Calculated properties

## cubic MgO (100) slab model (rock salt, Fm-3m, 7 cation layers, no substrate), 3×3 cell, bare, doped with 1 Ca for Mg per 79 Å² cell, dopants in the outermost cation layer
one-shot HSE06 on r2SCAN+rVV10 orbitals and geometries results
remark: the same calculation in r2SCAN+rVV10 missed its lab check
segregation energy from the film's middle (negative if favorable): -1.096 eV per Ca

## CsCl-structured RuSi(110) on both sides of 3.3 O atoms per square nanometre, bottom-to-top order, close-packed directions parallel
RPBE results
remark: the same calculation in r2SCAN missed its lab check; an idealized interface; the parted faces rebuild; a lower structure may exist
work of separation (at the weakest cut): 2.58 J/m²